We ran AMSET, without screening, in r2SCAN on TaRhSn [F-43m] (temperature: 600, carriers: holes, doping: 19) and found that its AMSET-calculated hole mobility μ_h at 600 K is 16 cm² V⁻¹ s⁻¹, its AMSET thermopower at 600 K for 10¹⁹ cm⁻³ hole doping is 616 μV K⁻¹ and its maximum p-type power factor at 600 K from AMSET is 107.0 μW/(cm K²).
When spinel CdSc₂Se₄ is calculated with AMSET without the carriers' screening of phonons (r2SCAN's bands fitted to HSE06's, with spin-orbit coupling), the AMSET-calculated hole mobility μ_h at 600 K is 13 cm² V⁻¹ s⁻¹, the maximum p-type power factor at 600 K from AMSET is 7.7 μW/(cm K²), the AMSET thermopower at 600 K for 10¹⁹ cm⁻³ hole doping is 381 μV K⁻¹, the peak p-type ZT at 600 K with an assumed lattice thermal conductivity is 0.35, the second-best-axis μ_p at 600 K computed with AMSET is 13 cm² V⁻¹ s⁻¹ and the polar optical phonon scattering rate of holes in the pure crystal at 600 K is 187.6 per ps.
When cubic K₃AsSe₃ [P2₁3] is calculated with AMSET without the carriers' screening of phonons (r2SCAN's bands fitted to HSE06's, with spin-orbit coupling), the AMSET-calculated hole mobility μ_h at 600 K is 0.0 cm² V⁻¹ s⁻¹, the maximum p-type power factor at 600 K from AMSET is 0.3 μW/(cm K²), the AMSET thermopower at 600 K for 10¹⁹ cm⁻³ hole doping is 555 μV K⁻¹, the peak p-type ZT at 600 K with an assumed lattice thermal conductivity is 0.02, the second-best-axis μ_p at 600 K computed with AMSET is 0.0 cm² V⁻¹ s⁻¹ and the polar optical phonon scattering rate of holes in the pure crystal at 600 K is 1347.7 per ps.
When orthorhombic BeSiN2 [Pna21] is calculated with AMSET without the carriers' screening of phonons (r2SCAN's bands fitted to HSE06's, with spin-orbit coupling), the AMSET-calculated hole mobility μ_h at 600 K is 9 cm² V⁻¹ s⁻¹, the maximum p-type power factor at 600 K from AMSET is 10.4 μW/(cm K²), the AMSET thermopower at 600 K for 10¹⁹ cm⁻³ hole doping is 497 μV K⁻¹, the peak p-type ZT at 600 K with an assumed lattice thermal conductivity is 0.50, the second-best-axis μ_p at 600 K computed with AMSET is 7 cm² V⁻¹ s⁻¹ and the polar optical phonon scattering rate of holes in the pure crystal at 600 K is 95.0 per ps.
We ran AMSET without the carriers' screening of phonons (r2SCAN's bands fitted to HSE06's, with spin-orbit coupling) on triclinic KSb₂Se₄ [P1̄] and found that its AMSET-calculated hole mobility μ_h at 600 K is 6 cm² V⁻¹ s⁻¹, its maximum p-type power factor at 600 K from AMSET is 5.1 μW/(cm K²), its AMSET thermopower at 600 K for 10¹⁹ cm⁻³ hole doping is 421 μV K⁻¹, its peak p-type ZT at 600 K with an assumed lattice thermal conductivity is 0.26, its second-best-axis μ_p at 600 K computed with AMSET is 6 cm² V⁻¹ s⁻¹ and its polar optical phonon scattering rate of holes in the pure crystal at 600 K is 285.0 per ps.
When Mg2HgTe3 [Imm2] (temperature: 600, bands: hse06, carriers: holes, doping: 19) is calculated with AMSET without the carriers' screening of phonons (r2SCAN's bands fitted to HSE06's, with spin-orbit coupling), the AMSET-calculated hole mobility μ_h at 600 K is 9 cm² V⁻¹ s⁻¹, the second-best-axis μ_p at 600 K computed with AMSET is 8 cm² V⁻¹ s⁻¹, the POP share of the total hole scattering rate at 600 K (pure crystal) is 96 %, the polar optical phonon scattering rate of holes in the pure crystal at 600 K is 241.0 per ps, the μ_h (p = 10¹⁹ cm⁻³, 600 K, AMSET) is 9 cm² V⁻¹ s⁻¹ and the electrical conductivity σ computed with AMSET for 10¹⁹ cm⁻³ hole doping at 600 K is 14 S/cm.
When Sr4TiN4 [P-1] is calculated with AMSET without the carriers' screening of phonons (r2SCAN's bands fitted to HSE06's, with spin-orbit coupling), the AMSET-calculated hole mobility μ_h at 600 K is 2 cm² V⁻¹ s⁻¹, the maximum p-type power factor at 600 K from AMSET is 2.3 μW/(cm K²), the AMSET thermopower at 600 K for 10¹⁹ cm⁻³ hole doping is 455 μV K⁻¹, the peak p-type ZT at 600 K with an assumed lattice thermal conductivity is 0.13, the second-best-axis μ_p at 600 K computed with AMSET is 2 cm² V⁻¹ s⁻¹ and the polar optical phonon scattering rate of holes in the pure crystal at 600 K is 410.1 per ps.
We ran AMSET without the carriers' screening of phonons (r2SCAN's bands fitted to HSE06's, with spin-orbit coupling) on BaCu2Se2 [Pnma] and found that its AMSET-calculated hole mobility μ_h at 600 K is 11 cm² V⁻¹ s⁻¹, its maximum p-type power factor at 600 K from AMSET is 4.7 μW/(cm K²), its AMSET thermopower at 600 K for 10¹⁹ cm⁻³ hole doping is 343 μV K⁻¹, its peak p-type ZT at 600 K with an assumed lattice thermal conductivity is 0.21, its second-best-axis μ_p at 600 K computed with AMSET is 7 cm² V⁻¹ s⁻¹ and its polar optical phonon scattering rate of holes in the pure crystal at 600 K is 209.0 per ps.
When Sn2P2Se6 [P21/c] is calculated with AMSET without the carriers' screening of phonons (r2SCAN's bands fitted to HSE06's, with spin-orbit coupling), the AMSET-calculated hole mobility μ_h at 600 K is 4 cm² V⁻¹ s⁻¹, the maximum p-type power factor at 600 K from AMSET is 3.7 μW/(cm K²), the AMSET thermopower at 600 K for 10¹⁹ cm⁻³ hole doping is 439 μV K⁻¹, the peak p-type ZT at 600 K with an assumed lattice thermal conductivity is 0.20, the second-best-axis μ_p at 600 K computed with AMSET is 4 cm² V⁻¹ s⁻¹ and the polar optical phonon scattering rate of holes in the pure crystal at 600 K is 423.4 per ps.
When tetragonal CuPN₂ [I4̄2d] is calculated with AMSET without the carriers' screening of phonons (r2SCAN's bands fitted to HSE06's, with spin-orbit coupling), the AMSET-calculated hole mobility μ_h at 600 K is 3 cm² V⁻¹ s⁻¹, the maximum p-type power factor at 600 K from AMSET is 12.6 μW/(cm K²), the AMSET thermopower at 600 K for 10¹⁹ cm⁻³ hole doping is 624 μV K⁻¹, the peak p-type ZT at 600 K with an assumed lattice thermal conductivity is 0.68, the second-best-axis μ_p at 600 K computed with AMSET is 4 cm² V⁻¹ s⁻¹ and the polar optical phonon scattering rate of holes in the pure crystal at 600 K is 92.4 per ps.
When Cu2Ga2Te3S [C2] is calculated with AMSET without the carriers' screening of phonons (r2SCAN's bands fitted to HSE06's, with spin-orbit coupling), the AMSET-calculated hole mobility μ_h at 600 K is 55 cm² V⁻¹ s⁻¹, the maximum p-type power factor at 600 K from AMSET is 24.3 μW/(cm K²), the AMSET thermopower at 600 K for 10¹⁹ cm⁻³ hole doping is 380 μV K⁻¹, the peak p-type ZT at 600 K with an assumed lattice thermal conductivity is 0.81, the second-best-axis μ_p at 600 K computed with AMSET is 53 cm² V⁻¹ s⁻¹ and the polar optical phonon scattering rate of holes in the pure crystal at 600 K is 47.4 per ps.
When CuMg2GaTe4 [I-42m] is calculated with AMSET without the carriers' screening of phonons (r2SCAN's bands fitted to HSE06's, with spin-orbit coupling), the AMSET-calculated hole mobility μ_h at 600 K is 27 cm² V⁻¹ s⁻¹, the maximum p-type power factor at 600 K from AMSET is 14.4 μW/(cm K²), the AMSET thermopower at 600 K for 10¹⁹ cm⁻³ hole doping is 401 μV K⁻¹, the peak p-type ZT at 600 K with an assumed lattice thermal conductivity is 0.60, the second-best-axis μ_p at 600 K computed with AMSET is 27 cm² V⁻¹ s⁻¹ and the polar optical phonon scattering rate of holes in the pure crystal at 600 K is 84.8 per ps.
We ran AMSET without the carriers' screening of phonons (r2SCAN's bands fitted to HSE06's, with spin-orbit coupling) on chalcopyrite CuAlSe2 [I-42d] and found that its AMSET-calculated hole mobility μ_h at 600 K is 17 cm² V⁻¹ s⁻¹, its maximum p-type power factor at 600 K from AMSET is 16.6 μW/(cm K²), its AMSET thermopower at 600 K for 10¹⁹ cm⁻³ hole doping is 439 μV K⁻¹, its peak p-type ZT at 600 K with an assumed lattice thermal conductivity is 0.57, its second-best-axis μ_p at 600 K computed with AMSET is 16 cm² V⁻¹ s⁻¹ and its polar optical phonon scattering rate of holes in the pure crystal at 600 K is 95.2 per ps.
When rhombohedral ordered Bi₂Te₁.₅Se₁.₅ [R3m] (temperature: 600, bands: hse06, carriers: holes, doping: 19) is calculated with AMSET without the carriers' screening of phonons (r2SCAN's bands fitted to HSE06's, with spin-orbit coupling), the AMSET-calculated hole mobility μ_h at 600 K is 18 cm² V⁻¹ s⁻¹, the second-best-axis μ_p at 600 K computed with AMSET is 23 cm² V⁻¹ s⁻¹, the POP share of the total hole scattering rate at 600 K (pure crystal) is 88 %, the polar optical phonon scattering rate of holes in the pure crystal at 600 K is 143.6 per ps, the μ_h (p = 10¹⁹ cm⁻³, 600 K, AMSET) is 17 cm² V⁻¹ s⁻¹ and the electrical conductivity σ computed with AMSET for 10¹⁹ cm⁻³ hole doping at 600 K is 50 S/cm.
When hexagonal CaIn₂P₂ [P6₃/mmc] (temperature: 600, bands: hse06, carriers: holes, doping: 19) is calculated with AMSET without the carriers' screening of phonons (r2SCAN's bands fitted to HSE06's, with spin-orbit coupling), the AMSET-calculated hole mobility μ_h at 600 K is 86 cm² V⁻¹ s⁻¹, the second-best-axis μ_p at 600 K computed with AMSET is 30 cm² V⁻¹ s⁻¹, the POP share of the total hole scattering rate at 600 K (pure crystal) is 96 %, the polar optical phonon scattering rate of holes in the pure crystal at 600 K is 78.2 per ps, the μ_h (p = 10¹⁹ cm⁻³, 600 K, AMSET) is 69 cm² V⁻¹ s⁻¹ and the electrical conductivity σ computed with AMSET for 10¹⁹ cm⁻³ hole doping at 600 K is 110 S/cm.
When chalcopyrite zinc silicon arsenide is calculated with AMSET without the carriers' screening of phonons (r2SCAN's bands fitted to HSE06's, with spin-orbit coupling), the AMSET-calculated hole mobility μ_h at 600 K is 131 cm² V⁻¹ s⁻¹, the maximum p-type power factor at 600 K from AMSET is 40.2 μW/(cm K²), the AMSET thermopower at 600 K for 10¹⁹ cm⁻³ hole doping is 358 μV K⁻¹, the peak p-type ZT at 600 K with an assumed lattice thermal conductivity is 0.98, the second-best-axis μ_p at 600 K computed with AMSET is 121 cm² V⁻¹ s⁻¹ and the polar optical phonon scattering rate of holes in the pure crystal at 600 K is 27.2 per ps.